DFT results

DD-r2SCANH with spin-orbit coupling run on K3NaMo2O8 (C2/c) finished: offset of the lowest direct gap above the band gap computed with DD-r²SCANH = 0.02 eV